Computed values

Crystal & Symmetry & Case & Theory & Remark & Result \\
\hline
PbSnCdSe3 & P21/m & - & SOGGA & - & ΔH$_f$ -0.42 eV atom⁻¹ \\
trigonal Nb$_2$C & P$\bar{3}$m1 & (11$\bar{2}$0) in-plane biaxial strain of +1% & r²SCAN & - & density of states N(E) averaged over approximately E$_F$ ± 0.2 eV 0.322 states/eV per atom; average Fermi velocity 3.300 10⁵ m/s; E(ε) − E(0) 4.113 meV atom⁻¹; average in-plane stress (σ$_{xx}$ + σ$_{yy}$)/2 (tensile > 0) 4.546 GPa \\
trigonal PbCd$_3$SSe$_3$ & P3m1 & - & MS0 & - & hole effective mass (harmonic mean over directions) 0.812 m_0 \\
monoclinic Zr$_3$PdSi$_3$ & C2/m & (001) in-plane biaxial strain of +3% & PET-OMAD-S (machine-learned potential) & - & E(ε) − E(0) 23.01 meV atom⁻¹; average in-plane stress (σ$_{xx}$ + σ$_{yy}$)/2 (tensile > 0) 7.031 GPa \\
AgAu4PdSn2 & Pm & Pm order with 56% unlike pairs & r²SCAN & - & volume per atom 18.6 Å^3/atom \\
In7Te & Fm-3m & - & r2SCAN+SOC & doubtful: it includes the strain energy of another functional's geometry & ΔH$_f$ -0.02 eV atom⁻¹ \\
Y2Al3 & Cmcm & - & PET-OMat-S (machine-learned potential) & - & ΔH$_f$ -0.47 eV atom⁻¹ \\
RbKC2 & Cc & - & PET-OMAD-S (machine-learned potential) & - & ΔH$_f$ 0.36 eV atom⁻¹ \\
Cs4CdZnSn2 & C2/m & - & MACE-MPA-0 (machine-learned potential) & doubtful: it relaxed to a cell whose proportions differ from the given one's by over 8%; without LO-TO splitting & ω$_{max}$(Γ) 180 cm⁻¹ \\
tetragonal IrRhGe$_4$ & P4/mmm & - & PET-OMat-S (machine-learned potential) & - & volume per atom 17.8 Å^3/atom \\
As4Te2S & R-3m & - & r2SCAN+D3(BJ) & - & ΔH$_f$ -0.01 eV atom⁻¹ \\
tetragonal ThCuSbO & P4/nmm & - & r²SCAN & - & R at 589 nm 45.36 %; real refractive index (589 nm) 4.259; extinction coefficient k at 589 nm 1.877; real refractive index (193 nm) 1.780; extinction coefficient k at 193 nm 1.756 \\